DFT results

Calculations on trigonal Li₃Mn₂Cr₃S₈ (space group P3̄m1) with r2SCAN+rVV10 yield a formation energy of -1.2 eV per atom. With r2SCAN meta-GGA, we obtain for trigonal Co₂Cu (space group P3̄m1) (remark: the magnetic order is undecided) a largest atomic moment of 1.94 μB, a magnetisation of 0.00 T, a size of the spin polarisation at Fermi level of 0.0 % and a lead of parallel spins over the best other order of -2 meV per magnetic atom. With r2SCAN meta-GGA, we obtain for orthorhombic Ti₂O (space group Pbcn) a volume of 12 Å³ per atom. With DFT (PBE), we obtain for orthorhombic PrZn₂ (space group Imma) a formation energy of -0.4 eV per atom. Calculations on PmYO3 (space group Cm) with r2SCAN meta-GGA yield a volume of 15 Å³ per atom. With r2SCAN meta-GGA, we obtain for monoclinic CsCdAlSe₃ (space group C2) a volume of 36 Å³ per atom. With r2SCAN+U, we obtain for monoclinic Li₂Fe₂(PO₄)(P₂O₇) (space group Cm) a net magnetic moment of 0.0 μB per atom. With r2SCAN meta-GGA, we obtain for tetragonal OsB (space group I4/mmm) a density of 13.80 g/cm³, an energy above competing phases of 747 meV/atom, a cohesive energy of 6.67 eV/atom and a states at Fermi level of 0.57 per eV per atom. Calculations on triclinic MoNCl₃ (space group P1̄) with r2SCAN+D4 yield a net magnetic moment of 0.0 μB per atom. Calculations on Na5InO4 (space group Pmmn) with DFT (PBE) yield a volume of 16 Å³ per atom. Experiment gives SiC (4H, P63mc) a density of 3.2 g/cm³. Experiment gives SiC (phase not stated) a cohesive energy of 1230 kJ/mol, or 6.374 eV per atom. Calculations on orthorhombic SiC (space group Cmc2₁) with r2SCAN meta-GGA yield a density of 3.17 g/cm³, an energy above competing phases of 47 meV/atom and a cohesive energy of 6.39 eV/atom. With PBEsol+DMFT at 600 K, paramagnetic, we obtain for triclinic Na₃CoO₃ (space group P1̄) a largest instantaneous local moment along one axis by DMFT of 3.67 μB, a paramagnet's largest lasting local moment along one axis by DMFT of 3.6 μB and a gap of the paramagnet by DMFT of 2.2 eV. Calculations on orthorhombic TlOCl (space group Pmmn) with r2SCAN+rVV10 yield a density of 6.78 g/cm³, an energy above competing phases of -1 meV/atom and a cohesive energy of 3.06 eV/atom. With DFT (PBE), we obtain for CaLa4As2Te (space group I4/mcm) a formation energy of -1.1 eV per atom. Calculations on tetragonal Pt₃Sn (space group I4/mmm) with DFT (PBE) yield a net magnetic moment of 0.0 μB per atom. With r2SCAN meta-GGA, we obtain for rhombohedral Ni(SH)₂ (space group R3̄) a density of 2.72 g/cm³, an energy above competing phases of 81 meV/atom and a cohesive energy of 3.26 eV/atom. With r2SCAN+rVV10, we obtain for orthorhombic K₂PtSe₂ (space group Immm) a formation energy of -1.1 eV per atom. Calculations on orthorhombic CdMnV₂O₆ (space group Pmma) with PBE+U yield a largest atomic moment of 4.11 μB, a magnetisation of 0.51 T and a lead of parallel spins over the best other order of 3 meV per magnetic atom. With r2SCAN meta-GGA, we obtain for orthorhombic Re₂NiIr (space group Cmcm) a shear modulus of 157 GPa and a Young's modulus of 410 GPa. Calculations on rhombohedral Sr₃Mn₂As₂Te₂ (space group R3̄m) with HSE06 hybrid DFT yield a computed band gap of 1.4 eV. Calculations on Cs2CoO3 (space group C2/m) with r2SCAN+U yield a density of 4.69 g/cm³ and an energy above competing phases of 33 meV/atom. Calculations on rhombohedral Th₂Pt₅In₄ (space group R3m) with r2SCAN meta-GGA yield a density of 13.15 g/cm³, an energy above competing phases of 25 meV/atom, a cohesive energy of 5.46 eV/atom and a states at Fermi level of 0.49 per eV per atom. Calculations on MgPtCuIn (space group F-43m) with r2SCAN meta-GGA yield a computed band gap of 0.0 eV. With HSEsol, we obtain for Rb2Pt3Se4 (space group C2/m) a net magnetic moment of 0.0 μB per atom.